First-principles data

Crystal  Space group  Case  Method  Remark  S at carrier concentration 1e+18 cm⁻³ and T = 300 K [μV/K]  S at carrier concentration 1e+19 cm⁻³ and T = 300 K [μV/K]  S at carrier concentration 1e+20 cm⁻³ and T = 300 K [μV/K]  S at carrier concentration 1e+21 cm⁻³ and T = 300 K [μV/K]
hexagonal W3Te2Se4  No. 187  hole-type charge carriers  r2SCAN+SOC  The undoped crystal's own electrons and holes change the coefficient by 10 μV/K or more up to 10¹⁸ per cm³ at 600 K and up to 10¹⁹ at 900 K, and the second set's often at heavier doping and lower temperature too. Those values, of which some even have their sign reversed, hang on the gap, and on giving electrons and holes the same relaxation time. r2SCAN usually makes a gap too narrow. HSE06 gives these bands a gap of 0.77 eV  441  243  65  44
CsHS2O6F2  C2/c  holes  HSE06+SOC  The holes are so heavy that they may hop rather than move in bands, which the calculation assumes  749  550  351  149
monoclinic Ca2Ti2SnO8  No. 12  CB electrons  HSE06+SOC  -  -683  -485  -290  -114
hexagonal La3WO6(BO3)  No. 173  CB electrons  r2SCAN+SOC  The electrons are so heavy that they may hop rather than move in bands, which the calculation assumes  -679  -480  -283  -95